formula & space group & case & theory & remark & result & experiment \\
\hline
MoWS4 & P-6m2 & Sb substituting for Mo, under -1% of biaxial strain in the (0001) plane, 1 in 4 & hybrid DFT (HSE06) & doubtful: the step to a band edge, which was taken from another method's bands, may not hold here & theoretical energy separation between the highest filled and lowest empty states 0.000 eV & - \\
CdSnO3 & R32 & - & DFT (PBEsol) & - & ΔHf -1.48 eV/atom & - \\
MnAu₂ & No. 139 & - & DFT (PBE) & - & near-Fermi-level density of states (DOS, window half-width ≈ 0.4 eV) 0.357 states/eV per atom; spin polarization P close to the Fermi level -5.53 %; maximum site-projected spin moment 3.887 μ_B & ordered moment 3 μB (CaC2 type, for Mn) \\
Pt2Se3Te & P3m1 & Fe substituting for Pt (next to 3 Se and 3 Te), 25% Fe & rev-vdW-DF2 & - & near-Fermi-level density of states (DOS, window half-width ≈ 0.4 eV) 0.638 states/eV per atom; spin polarization P close to the Fermi level -10.10 %; total magnetic moment per cell 1.73 μ_B; maximum site-projected spin moment 1.865 μ_B & - \\
ZnZr2 & Fmmm & - & DFT (r2SCAN) & - & theoretical energy gap 0.00 eV & - \\
SnGe & Pmma & - & PET-OMAD-S (machine-learned potential) & - & ΔHf 0.05 eV/atom & - \\
NbSnS₂Se₂ & No. 10 & atomically thin sheet, 1-layer slab & DFT-LDA & - & work function φ 5.77 eV & - \\
ordered Cd₀.₇₅Zn₀.₂₅S₀.₅Se₀.₅ & No. 160 & (112̄0)-oriented surface, slab thickness = 6.2 Å & DFT (PBEsol) & - & E_surf 0.36 J/m^2 & - \\
ordered Ba₀.₂₅Sr₀.₇₅F₂ & No. 221 & substitutional Cs on the Sr site, 1/6 substitution & DFT (PBE) & - & total magnetic moment per cell 1 μ_B; maximum site-projected spin moment 0.076 μ_B & - \\
SbSn₂ & No. 3 & - & DFT (PBEsol) & - & a-axis length 3.155 Å; unit-cell edge length b 25.05 Å; c-axis length 4.425 Å; mass density 7.273 g/cc; average nearest-neighbor distance ⟨dNN⟩ 3.040 Å; angle between the a and c axes of the conventional cell 110.3 ° & - \\
ZrMoS₃Te & No. 156 & substitutional I on the S site (site 3 of 6), doped with 16.7% iodine & DFT (PBE) & doubtful & near-Fermi-level density of states (DOS, window half-width ≈ 0.4 eV) 0.398 states/eV per atom & - \\
AgCuAl₆ & No. 47 & substitutional Ni on the Cu site, 1/4 substitution & DFT (PBE) & doubtful & near-Fermi-level density of states (DOS, window half-width ≈ 0.4 eV) 0.324 states/eV per atom & - \\